An H atom (of a hydroxyl; nearest O at 0.985 and 1.86 Å; its O has Zn at 2.05 Å (which has 4 O), Zn at 2.06 Å (4 O), Zn at 2.08 Å (5 O)) at interstitial H (charge +1; as a hydroxyl; nearest metals Zn at 2.5 Å, Zn at 2.5 Å, Zn at 2.6 Å, Zn at 2.6 Å and Zn at 2.6 Å) in a-InZnO (In:Zn = 1:3) was studied in LAK on r2SCAN geometries (remark: such values missed their lab check, which had only other elements; a learned potential made the glass; includes a lasting rearrangement of the glass), where its nuclear quadrupole coupling constant C_Q of ²H equals 0.234 MHz and its asymmetry parameter η of the electric field gradient tensor equals 0.07.